Calculated properties

crystal; symmetry; functional; result
SnGe3O8; P2/m; DFT (PBE); mean distance from Ge to its 6 nearest neighbours 1.931 Å
Ge₃Pd₂Pt₂Si; No. 6; DFT (PBEsol); "mean distance from Ge to its 6 nearest neighbours 2.571 Å; mean distance from Si to its 6 nearest neighbours 2.516 Å"
GeO₆Te₂; No. 14; DFT (PBEsol); mean distance from Ge to its 6 nearest neighbours 1.900 Å